{"compound": "VRh", "space_group": "P4/mmm", "system": "(101) surface, ending in VRh over VRh", "method": "r2SCAN", "work function [eV]": 4.74}
{"compound": "potassium beryllium phosphate (KBePO4)", "space_group": "Pna21, no. 33", "system": "C at the O position, Wyck. 4a, frac. coords. 0.01 0.59 0.01, most defect-favoring growth limit", "method": "r2SCAN with HSE06 band edges", "formation energy with Fermi level at valence band top (charge +2) [eV]": -1.00, "formation energy with Fermi level at valence band top (charge +1) [eV]": 0.61, "formation energy with Fermi level at valence band top (charge 0) [eV]": 4.60, "formation energy with Fermi level at valence band top (charge -1) [eV]": 8.87, "formation energy with Fermi level at valence band top (charge -2) [eV]": 14.95}
{"compound": "Ca3MgTe4", "space_group": "P4/mmm", "system": "(111) surface, ending in half a plane of MgTe over CaTe, from the bulk band edges", "method": "r2SCAN+rVV10", "ionization energy [eV]": 4.82}
{"compound": "B8 aluminium phosphide(10-10) surface", "system": "top layer a half layer of Al, then P", "method": "r2SCAN", "outer atoms move out from slab middle (Al) [Å]": -0.83}